Calculated properties

1. BaRh3Si2 in Imma, (010) surface: r²SCAN γ$_{surf}$ 1.51 J/m2
2. Pb15Tm8CdSb8O48 in P1, (1-10) surface: r²SCAN γ$_{surf}$ 0.83 J/m2
3. Ca$_{7}$MnV$_{8}$O$_{16}$ (100) surface in C2, monoclinic: r²SCAN (remark: may be polar) γ$_{surf}$ 1.02 J/m2
4. Nb$_{3}$Mo$_{2}$Ru (112) surface in P4/mmm, tetragonal: r²SCAN γ$_{surf}$ 2.97 J/m2
5. InGa15Ge8S8 in C2, (22-1) surface: r²SCAN γ$_{surf}$ 0.65 J/m2
6. LiBaSb (10$\bar{1}$2) surface in P6$_{3}$/mmc, hexagonal: r²SCAN γ$_{surf}$ 0.58 J/m2
7. Ba$_{16}$Cu$_{32}$O$_{31}$Se (100) surface in Imm2, orthorhombic: r²SCAN (remark: may be polar) γ$_{surf}$ 0.80 J/m2
8. SrCu$_{4}$Sn$_{2}$ (310) surface in I4/mcm, tetragonal: PBEsol γ$_{surf}$ 0.94 J/m2
9. Ti$_{4}$CuO$_{2}$ (011) surface in Cmcm, orthorhombic: r²SCAN γ$_{surf}$ 2.01 J/m2
10. Zr$_{2}$ZnAl$_{3}$ (0001) surface in R$\bar{3}$m, rhombohedral: r²SCAN γ$_{surf}$ 1.87 J/m2
11. BeCdSn2As4 in I-4, (121) surface: r2SCAN+rVV10 γ$_{surf}$ 0.78 J/m2
12. La$_{16}$RhSi$_{11}$ (001) surface in P$\bar{4}$, tetragonal: r²SCAN γ$_{surf}$ 1.00 J/m2